We ran r2SCAN on As<sub>4</sub>SSc<sub>4</sub>Zn (R3m) (-0.5% uniaxial strain along [11-20]) (remark: doubtful) and found that its m<sub>h</sub>* (harmonic average over directions) is 2.040 m0.
We ran PBEsol on Mn<sub>7</sub>Ni (Pmmm) (remark: doubtful) and found that its density of states within about 0.2 eV of the Fermi energy is 1.246 states/eV per atom, its DOS spin polarization near E<sub>F</sub> is 16.35 % and its largest local magnetic moment (spin contribution) is 1.595 μ_B.
In experiments on unstrained GaTe (C2/m), the band gap is 1.66 eV (298 K). When rock-salt GaTe (Fm-3m) (+0.75% uniaxial strain along [001]) is calculated with LDA, the computed E<sub>g</sub> is 0.00 eV.
We ran HSE06 on rock-salt yttrium monoselenide and found that its density of states within about 0.2 eV of the Fermi energy is 0.448 states/eV per atom and its Fermi-surface average of v<sub>F</sub> is 9.394 10⁵ m/s.
When Ta4IrRhAl6 (P-3m1) is calculated with PET-OMAD-S (machine-learned potential), the C<sub>44</sub> is 103.1 GPa, the polycrystalline Poisson's ratio ν (Hill average) is 0.263, the v<sub>L</sub> (polycrystal) is 5.322 km s⁻¹, the polycrystalline transverse sound velocity is 3.016 km s⁻¹ and the Debye temperature (elastic) is 403.9 K.
When Co<sub>4</sub>PtTi (F-43m) (-0.5% biaxial strain in the (111) plane) is calculated with SevenNet-l3i5 (machine-learned potential), the strain energy is 0.509 meV per atom and the mean in-plane normal stress in the tension-positive convention is -1.347 GPa.
We ran r²SCAN+D3(BJ) on As<sub>2</sub>B<sub>7</sub>InP<sub>6</sub> (P3m1) (-0.8% biaxial strain in the (0001) plane) and found that its computed E<sub>g</sub> is 0.00 eV.
When WZn<sub>2</sub>Zr<sub>5</sub> (I4/mmm) (-3% biaxial strain in the (110) plane, other dimensions held) is calculated with PBEsol, the density of states within about 0.2 eV of the Fermi energy is 0.975 states/eV per atom, the strain energy is 27.01 meV per atom and the mean in-plane normal stress in the tension-positive convention is -8.281 GPa.